DFT results

ScCo2Pb intermetallic (Fm-3m) was studied in HSE06 hybrid DFT (remark: doubtful), where its lowest optical phonon at the zone centre (negative if imaginary) equals 140.9 cm⁻¹.
Within DFT (PBEsol), Ba3SSe2 (P-3m1) (remark: without LO-TO splitting) is found to have a top optical phonon of 204 cm⁻¹.
yttrium titanium gold germanide (YTiAu2Ge2) (P3m1) was studied in AM05, where its net moment equals 0.00 μB per atom.
RuRh3Au4 intermetallic (C222) was studied in DFT (PBEsol), where its energy of formation equals 0.25 eV per atom.